First-principles data

- Na₂Si₂O₅ (amorphous), reaction Si-O + H2O → Si-OH + H-O of one molecule with one Si-O bond, at one 1.58 Å bond picked as typical, with the attacked Si bonded to 4 O, and the leaving O to 1 Si and 3 Na at angles of 92°, 108° and 132° to the bond, in the product: r²SCAN+rVV10 (remark: a learned potential made the glass; other bonds change too; the attacked bond doesn't fully break) Si(attacked)–O(leaving) distance 1.78 Å, Si–O distance (attacked atom to the molecule's O) 1.75 Å, r(O_mol···H_transferred) 3.21 Å, separation between the departing oxygen and the hydrogen being transferred 0.97 Å
- carbon-doped oxide (SiCOH) with one CH3 per Si (amorphous Si₂₂C₂₂O₃₃H₆₆ model), reaction Si-O + HCl → Si-Cl + H-O of one molecule with one Si-O bond, at one 1.64 Å bond picked for a low transition state, with the attacked Si bonded to O at 1.62, O at 1.64, O at 1.65 and C at 1.84 Å, and the leaving O to 2 Si at an angle of 127° to the bond, at the transition state: r²SCAN+rVV10 (remark: the glass is a bond-switching model) Si(attacked)–O(leaving) distance 2.10 Å, Si–Cl distance (attacked atom to the molecule's Cl) 2.28 Å, r(Cl_mol···H_transferred) 2.11 Å, separation between the departing oxygen and the hydrogen being transferred 0.98 Å
- low-density SiO₂ glass, reaction Si-O + H2O → Si-OH + H-O of one molecule with one Si-O bond, state: pre-reaction complex, site: one bond selected for low TS energy, length: 1.63 Å, attacked Si neighbours: 4 O, leaving O neighbours: 2 Si, bond angle at leaving O: 125°: r²SCAN+rVV10 (remark: the glass is a bond-switching model) Si(attacked)–O(leaving) distance 1.66 Å, Si–O distance (attacked atom to the molecule's O) 2.17 Å, r(O_mol···H_transferred) 0.97 Å, separation between the departing oxygen and the hydrogen being transferred 2.68 Å
- glassy phosphosilicate network of composition Si₃₂P₄O₇₄ with 0.125 P atoms per Si, reaction Si-O + H2 → Si-H + H-O of one molecule with one Si-O bond, state: pre-reaction complex, site: one bond selected for low TS energy, length: 1.63 Å, attacked Si neighbours: 4 O, leaving O neighbours: 2 Si, bond angle at leaving O: 132°: r²SCAN+rVV10 (remark: the glass is a bond-switching model) Si(attacked)–O(leaving) distance 1.63 Å, distance of the molecule's attacking hydrogen atom from the attacked silicon atom 3.39 Å, distance d(H–H) between the molecule's attacking atom and the atom being transferred 0.75 Å, separation between the departing oxygen and the hydrogen being transferred 3.20 Å
- CH₂-bridged OSG (SiCOH) with CH₂ at 25% of the bridging sites (modeled as Si₃₂C₁₆O₄₈H₃₂), reaction Si-O + NH3 → Si-NH2 + H-O of one molecule with one Si-O bond, in the product state after cleavage of one typical Si–O bond (length 1.62 Å, Si–O–Si angle 144°, Si center bound to 4 O, departing O to 2 Si): r²SCAN+rVV10 (remark: the glass is a bond-switching model) Si(attacked)–O(leaving) distance 2.14 Å, Si–N distance (attacked atom to the molecule's N) 1.71 Å, r(N_mol···H_transferred) 3.24 Å, separation between the departing oxygen and the hydrogen being transferred 0.98 Å
- a-SiO_x with x = 1.5 (simulation cell: Si₄₄O₆₆), reaction Si-O + H2O → Si-OH + H-O of one molecule with one Si-O bond, at one 1.64 Å bond picked for a low transition state, with the attacked Si bonded to 3 O and 1 Si, and the leaving O to 2 Si at an angle of 141° to the bond, in the product: r²SCAN+rVV10 (remark: the glass is a bond-switching model) Si(attacked)–O(leaving) distance 2.65 Å, Si–O distance (attacked atom to the molecule's O) 1.66 Å, r(O_mol···H_transferred) 1.65 Å, separation between the departing oxygen and the hydrogen being transferred 0.98 Å
- Al₂SiO₅ (amorphous), reaction Si-O + HF → Si-F + H-O of one molecule with one Si-O bond, at one 1.57 Å bond picked for a low transition state, with the attacked Si bonded to 4 O, and the leaving O to 1 Si and 1 Al at an angle of 121° to the bond, at the transition state: r²SCAN+rVV10 (remark: a learned potential made the glass; other bonds change too; the attacked bond doesn't fully break) Si(attacked)–O(leaving) distance 1.64 Å, Si–F distance (attacked atom to the molecule's F) 2.58 Å, r(F_mol···H_transferred) 1.16 Å, separation between the departing oxygen and the hydrogen being transferred 1.19 Å
- a-SiO₂ with OH:Si = 1:6 (Si₃₆O₇₅H₆ cell), reaction Si-O + NH3 → Si-NH2 + H-O of one molecule with one Si-O bond, saddle-point geometry for one typical bond, originally r(Si–O) = 1.61 Å, θ(Si–O–Si) = 134°, CN(attacked Si) = 4 O, CN(leaving O) = 2 Si: r²SCAN+rVV10 (remark: the glass is a bond-switching model) Si(attacked)–O(leaving) distance 2.66 Å, Si–N distance (attacked atom to the molecule's N) 1.80 Å, r(N_mol···H_transferred) 1.04 Å, separation between the departing oxygen and the hydrogen being transferred 1.77 Å